DFT results

At the r²SCAN level, an O atom (bonded to 2 In, 1 Ga and 1 Zn; 3.67 Å from the defect) at interstitial H (charge -1; as H on metal; nearest metals Ga at 1.7 Å, Zn at 2.0 Å, Zn at 2.4 Å, Zn at 2.8 Å and Zn at 3.2 Å) in amorphous mixed oxide of indium, gallium and zinc in the atomic proportions 2:1:3 (remark: not checked against measurements; a learned potential made the glass; usually not the lowest form at this charge; without the cell's charged background, about 0.2 eV higher per unit of positive charge; with the core hole its sign may differ) shows an initial-state O 1s binding-energy shift (relative to its element's mean in the defect-free film) of -0.10 eV and an initial-state O 1s binding-energy shift (relative to the same atom without the defect) of -0.35 eV.
At the HSE level, a pair made of a hydrogen interstitial and a substitutional tin impurity in diamond cubic silicon (net spin 1 μB at charge 0 and 0 μB at charge -1) (remark: one charge is never the lowest (negative U); such values missed their lab check) shows an emission width at 0 K (electron capture at charge 0) of 0.11 eV and an emission width at 0 K (hole capture at charge -1) of 0.10 eV.
According to HSE06 (relaxed in HSE06), O vacancy in amorphous In–Ga–Zn–O with a cation ratio In:Ga:Zn of 3:1:2 (168-atom sample no. 4, Fermi level at the conduction band minimum, against ½O2) (remark: a learned potential made the glass; not checked against measurements; corrected for the glass's own relaxation) has a lowest formation energy plus long-range migration barrier (charge +2) of 3.12 eV.
According to GGA-PBEsol, Al at the Cu(111)/3C-SiC(111) coincidence interface with Si-terminated SiC (one solute atom per 0.72 nm², matched at 13:9 surface cells, rotated by 13.9°, SiC strained by -1.4% and -1.4%) (remark: not checked against measurements; an idealized interface, with no sites tried inside the SiC) has a segregation energy from a substitutional site in bulk Cu (negative if bound) (most stable site) of 0.04 eV.
According to r²SCAN+rVV10, pseudomorphic Os on Rh(110) (1 monolayer) (remark: the slab's magnetism may be an artefact) has a work function of 4.82 eV, a shortest distance from the first layer to substrate Rh of 2.55 Å, a Bader charge per atom of the first layer of 0.06 e, a magnitude of the top layer's Hirshfeld spin moment per atom of 0.40 μB and a top layer's d-band centre relative to the Fermi level of -1.74 eV.
At the ωB97M-V//ωB97X-D3(BJ) level, the gas-phase ion-pair formation e⁻ + ZrCl3Br → ZrCl3⁺ + Br⁻ + e⁻ (remark: not checked against measurements) shows a thermochemical threshold energy at 0 K of 8.75 eV.
At the detailed balance with unit sticking on RPBE//rev-vdW-DF2 level, AlH(CH3)I adsorbed on the Al/Sc termination of Al3Sc(111) (remark: the same calculation in rev-vdW-DF2 missed its lab check on binding energies; some starts fell apart, so it may be short-lived) shows a log10 of the desorption rate constant in s⁻¹ (200 °C) of 6.1, a log10 of the desorption rate constant in s⁻¹ (300 °C) of 8.0 and a log10 of the desorption rate constant in s⁻¹ (400 °C) of 9.4.
According to rev-vdW-DF2, P-doped stepped Ru(10-15) (one dopant atom on the Ru site 3.9 Å below the surface) has a height of P above the clean surface's top atoms of -3.89 Å, a displacement of P from the lattice site of 0.04 Å, a distance from P to the nearest Ru of 2.59 Å, a Bader charge of P of -0.26 e and a largest displacement of a host atom of 0.07 Å.
At the HSE06 on r²SCAN+rVV10 geometries level, antipolar orthorhombic (Pbca) ZrO2 with La on 12.5% of the cation sites and Ta on 12.5% of the cation sites (stress-free, one quasi-random Zr24La4Ta4O64 cell) (remark: not checked against measurements; the polar phase is strongly distorted) shows a highest filled level relative to the polar Pca21 phase's (aligned at the anions) of 0.15 eV and a lowest empty level relative to the polar Pca21 phase's (aligned at the anions) of -0.30 eV.
According to detailed balance with unit sticking on optB88-vdW//rev-vdW-DF2, AlH2(iPr-amd) adsorbed on Al-terminated θ-CuAl2(001) (iPr-amd: N,N'-diisopropylacetamidinate) (remark: the same calculation in rev-vdW-DF2 missed its lab check on binding energies) has a log10 of the desorption rate constant in s⁻¹ (200 °C) of 1.7, a log10 of the desorption rate constant in s⁻¹ (300 °C) of 5.2 and a log10 of the desorption rate constant in s⁻¹ (400 °C) of 7.6.
According to r²SCAN on HSE06 geometries, a pair made of a nitrogen dopant on an oxygen site and a magnesium dopant on a silicon site in quartz (silicon dioxide) [P3_221] (charge 0, spin 1/2, about C1 symmetry, nucleus: N with 1 O at 1.34 Å, 1 Si at 1.79 Å and 1 Mg at 2.10 Å, part of the defect and with the most spin) (remark: in a test radical the isotropic part was over 25% off the all-electron value) has an isotropic ¹⁴N hyperfine coupling a of 55.2 MHz and an axial ¹⁴N hyperfine coupling b (A∥ = a + 2b) of 38.5 MHz.
According to r²SCAN+rVV10, a short-circuited metal-insulator-metal stack (metal: Rh(111), insulator: wurtzite GaN(0001)) (8 cation planes thick, fcc Rh strained to fit the film, abrupt single-domain model) (remark: not checked against measurements) has an out-of-plane zero-field polarization of the structure in the film's middle (counted from the layered hexagonal structure) of 134.3 μC/cm², an electric displacement field in the film's middle of 134.7 μC/cm², an out-of-plane strain in the film's middle (relative to the bulk at the same in-plane lattice) of 0.0 % and a mean out-of-plane polar cation-anion offset in the bulk of 0.64 Å.
According to r²SCAN-D4/SMD//B3LYP-D4, the aqueous oxidation of the Ge-Ge bond of GeH(SiH3)2-GeH3 (a cluster model of SiGe) by peracetic acid (3 further explicit waters, etchant at 1 mol/L, one-step oxidation) (remark: this method missed its lab check) has a Gibbs energy of the reactant complex relative to the separated reactants (25 °C) of 22.4 kJ/mol, a Gibbs energy of the transition state relative to the separated reactants (2 Ge-O bonds form, Ge-Ge breaks and O-O breaks, 25 °C) of 98.5 kJ/mol and a Gibbs energy of the product complex relative to the separated reactants (25 °C) of -310.6 kJ/mol.
According to one-shot HSE06 on r²SCAN+rVV10 orbitals and geometries, a free-standing rock-salt (Fm-3m) MgO(100) slab with 7 cation layers (3×3 cell, bare, doped with 1 Ca for Mg per 79 Å² cell, dopants in the middle layers) (remark: not checked against measurements; the k-mesh can miss a band edge) has an ionisation energy (mean of both faces) of 6.26 eV, an electron affinity (mean of both faces) of 1.16 eV and a theoretical band gap (counting any surface states) of 5.1 eV.
At the binary-encounter-Bethe (BEB) theory on Hartree-Fock orbitals with an ωB97M-V threshold level, gaseous RhH3 (name: rhodium trihydride) (remark: not checked against measurements; Hartree-Fock's electronic state may differ from DFT's) shows an electron-impact ionization rate coefficient (Maxwellian electrons, kT = 2 eV) of 2.4e-16 m³/s, an electron-impact ionization rate coefficient (Maxwellian electrons, kT = 3 eV) of 1.9e-15 m³/s, an electron-impact ionization rate coefficient (Maxwellian electrons, kT = 5 eV) of 1.2e-14 m³/s and an electron-impact ionization rate coefficient (Maxwellian electrons, kT = 10 eV) of 5.7e-14 m³/s.
According to optB86b-vdW on r²SCAN geometries, a substitutional copper impurity in metallic rhodium (Rh) [Fm-3m] (remark: not checked against measurements) has a solution energy (against bulk Cu) of 0.36 eV.
At the r²SCAN-D4//ωB97X-D3(BJ) level, the gas-phase dissociation TiCpCl3 → TiCl3 + Cp (remark: not checked against measurements) shows a bond dissociation energy at 0 K of 3.21 eV.
According to PBE0-D3(BJ), the gas-phase reaction Sn(C5Me5)2 → Sn(C5Me5) + C5Me5 has a shortest Sn-C distance to the leaving ligand in the reactant of 2.580 Å, a longest Sn-C distance to the leaving ligand in the reactant of 2.801 Å, a total Wiberg-Mayer bond order to the leaving ligand of 0.96, a Bader charge on the leaving ligand in the reactant of -0.48 e and an electronic dissociation energy to unrelaxed fragments of 281 kJ/mol.
According to LAK ΔSCF on r²SCAN geometries, an In atom (with a share of the trapped electrons; neighbours O at 2.09, 2.20 and 2.22 Å; nearest metal Zn at 2.91 Å; 3.87 Å from the defect) at interstitial H (charge -1; as a hydroxyl; nearest metals Zn at 2.3 Å, Ga at 2.5 Å, Zn at 2.8 Å, Ga at 2.9 Å and Ga at 3.2 Å) in a-InGaZnO4 (remark: not checked against measurements; a learned potential made the glass; it may ionize in a larger cell; metals trap two of the electrons, and in HSE06 such forms are almost never as stable as charge +1; includes a lasting rearrangement of the glass; without the cell's charged background, about 0.2 eV higher per unit of positive charge) has a core-level In 3d binding-energy shift (relative to its element's mean in the defect-free film) of -0.74 eV.
At the r²SCAN+rVV10//rev-vdW-DF2 level, Ti(CH3CH(CH3)OH)(CH3CH(CH3)O)(NH) adsorbed on N/Ti-terminated TiN(100) (remark: the same calculation in rev-vdW-DF2 missed its lab check; some starts fell apart, so it may be short-lived) shows a formation energy (against Ti(s), CH4(g), H2O(g), NH3(g) and H2(g)) of 1.13 eV.
According to HSE06 on r²SCAN geometries, a Ga atom (bonded to 5 O at 1.86 to 2.08 Å) in amorphous In-Ga-Zn oxide (In:Ga:Zn = 2:1:1) (defect-free, quenched sample 1) (remark: such values missed their lab check; a learned potential made the glass) has a quadrupole coupling C_Q of ⁷¹Ga of 13.6 MHz.
At the r²SCAN+rVV10 level, single V atom on unsupported 1H-phase MoS2 monolayer with a pore left by removing one Mo and its full shell of six S (remark: not checked against measurements; the empty opening is metastable; the atom falls into the opening, which then holds it; a hop in from further out wasn't calculated; leaving the opening costs more) shows a barrier to pass through the sheet from where it lands of 0.00 eV.
At the B2GP-PLYP-D3(BJ)//ωB97X-D3(BJ) level, gaseous AlFI2 (name: fluorodiiodoaluminium) shows a vertical ionization energy of 9.85 eV and an adiabatic ionization energy of 9.67 eV.
At the ωB97M-V//PBE0-D3(BJ) level, the gas-phase reaction GaEt3(CO) → GaEt3 + CO (remark: this method missed its lab check) shows a bond dissociation enthalpy at 298 K of 17.8 kJ/mol, a Gibbs energy of reaction at 298 K and 1 bar of -20 kJ/mol, a Gibbs energy of reaction at 500 K and 1 bar of -48 kJ/mol and a Gibbs energy of reaction at 700 K and 1 bar of -76 kJ/mol.
According to r²SCAN, interstitial H in θ-TaN [P-6m2] (in the lowest form on its migration path) (remark: a doubtful electronic state; not checked against measurements) has a lowest principal value of the elastic dipole (positive if it expands the crystal) of 1.6 eV, a middle principal value of the elastic dipole (positive if it expands the crystal) of 6.9 eV and a highest principal value of the elastic dipole (positive if it expands the crystal) of 6.9 eV.
According to harmonic transition-state theory on RPBE//rev-vdW-DF2, *CHCHCHCHCHO + *O → *CCHCHCHCHO + *OH on Ni(111) has a log10 of the forward rate constant in s⁻¹ (200 °C, per site at unit coverages) of -0.1, a log10 of the forward rate constant in s⁻¹ (300 °C, per site at unit coverages) of 2.2, a log10 of the forward rate constant in s⁻¹ (400 °C, per site at unit coverages) of 3.9 and a log10 of the backward rate constant in s⁻¹ (300 °C, per site at unit coverages) of 3.9.
At the a collision-limit estimate on r²SCAN-D4//PBE0-D3(BJ) with Lindemann falloff level, the gas-phase reaction Al(CH3CH(CH2)CH3)2(N(CH3)2) → Al(CH3CH(CH2)CH3)(CH3CHCH2)(N(CH3)2) + CH3 (remark: not checked against measurements) shows a log10 of an upper bound on the rate constant in s⁻¹ (300 °C, in 100 Pa of N2) of -7.5.
At the r²SCAN+rVV10 level, a short-circuited TiN(111)/Hf0.5Zr0.5O2(001)/TiN(111) capacitor with a polar Pca2_1 film and Ti-terminated electrodes (8 cation planes thick, ordered alloy, rock-salt TiN strained to fit the film, abrupt single-domain model, polarization counted from cubic fluorite, with 1/6 O added for each outermost cation at its top interface, polarized away from the top interface, at the interface that the polarization points away from) (remark: not checked against measurements; the film became distorted at an interface) shows an areal density of contacts from the film's O to the electrode's Ti of 26.5 per nm², a shortest length of contacts from the film's O to the electrode's Ti of 2.09 Å, a mean length of contacts from the film's O to the electrode's Ti of 2.17 Å, an areal density of contacts from the film's Zr to the electrode's Ti of 12.6 per nm², a shortest length of contacts from the film's Zr to the electrode's Ti of 2.88 Å and a mean length of contacts from the film's Zr to the electrode's Ti of 3.41 Å.
According to GGA-PBEsol, CaGaSn [P6_3/mmc] (r2SCAN structure) has a mean Fermi velocity of 5.31 ×10⁵ m/s.
At the HSE level, Cr on W's site beside O on Se's site in free-standing monolayer 2H-WSe2 (remark: a hybrid suits the metal reservoir poorly; not checked against measurements) shows a formation energy when neutral (from bcc Cr, O2 gas, bcc W and solid Se) of -0.15 eV.
According to r²SCAN, Pt2CuIn [P4/mmm] (remark: not checked against measurements) has a product ρλ of resistivity and mean free path (constant mean free path, along a) of 18.3 ×10⁻¹⁶ Ω m², a product ρλ of resistivity and mean free path (constant mean free path, along c) of 11.4 ×10⁻¹⁶ Ω m² and a product ρλ of resistivity and mean free path (constant mean free path, averaged over directions) of 15.2 ×10⁻¹⁶ Ω m².
At the r²SCAN level, one bromine atom captured by a single vacancy in molybdenum (Mo) [Im-3m] (Br next to 14 Mo) shows a shortest Br-Mo distance of 2.75 Å and a distance of Br from the nearest ideal Mo site (a vacated one) of 0.00 Å.